Calculated properties

Within HSE06-D3(BJ)//r2SCAN+rVV10 with a CCSD(T) cluster correction, the etch step (*O)3SiF + HF(g) + NH3(g) → (*O)2SiF2 + *OH + NH3(g) (HF breaking the Si-O back bond, with NH3 as the proton's relay) on α-quartz SiO2(10-10) with 7.6 vicinal silanols per nm² (1.31 nm² cell) (remark: r2SCAN+rVV10 missed its lab check on barriers; a higher saddle may lie on the way; a proton is already shared or passed in the adsorbed state; the reference surface relaxed to a lower form) is found to have a reaction barrier measured from the adsorbed initial state of 1.88 eV.
The reaction SiH2Cl* → SiH2* + Cl* (decomposition of an adsorbed fragment; the group's Cl moves to a surface Si atom that is three or more bonds from its site, and its Si atom bonds to a surface Si atom that is two bonds from its site) at the two atoms of one dimer (Si-SiH2Cl and Si-Cl) on otherwise bare Si(001)-(2×1) strained +1.5% in plane (2.44 nm² cell) was studied in RPBE//r2SCAN+rVV10 (remark: r2SCAN+rVV10 missed its lab check on barriers; a state with two lone dangling bonds may have a lower, spin-polarized form; the reference surface relaxed to a lower form), where its E_act equals 0.78 eV and its barrier for the reverse reaction equals 1.08 eV.
The etch step (*Ge)2Ge(OH)2 + HF(g) → (*Ge)GeF(OH)2 + *GeH (HF breaking the Ge-Ge back bond; once the site has reacted with 1 H2O) on (111)-oriented germanium in which every top surface atom carries one H atom (1.25 nm² cell) was studied in rev-vdW-DF2//r2SCAN+rVV10 (remark: r2SCAN+rVV10 missed its lab check on barriers; a higher saddle may lie on the way), where its reaction barrier measured from the adsorbed initial state equals 1.71 eV, its barrier height relative to the separated reactants equals 1.12 eV and its reverse activation barrier equals 1.14 eV.
Within HSE06-D3(BJ)//r2SCAN+rVV10 with a ωB97M-V cluster correction, the etch step (*N)2(*NH)SiF + HF(g) + H2O(g) → (*N)2SiF2···*NH2 + H2O(g) (HF adding across the Si-N back bond (to *NH), with H2O as the proton's relay; biaxially strained by -2%) on β-Si3N4(0001) (NH2: 6.0 nm⁻², NH: 6.0 nm⁻²) (1.44 nm² cell) (remark: r2SCAN+rVV10 missed its lab check on barriers; other bonds change too) is found to have a reaction barrier measured from the adsorbed initial state of 1.50 eV, a barrier height relative to the separated reactants of 0.25 eV, an activation barrier in the backward direction from an intermediate of 0.92 eV and an overall activation barrier including desorption (largest uphill energy difference from any state to a later one) of 1.57 eV.